Simulation summary

Crystal & Symmetry & Case & Theory & Cell volume per atom [Å^3/atom] \\
\hline
InFeRuNb & F4̄3m & +1.5% biaxial strain in the (001) plane & MACE-MPA-0 (machine-learned potential) & 15.9 \\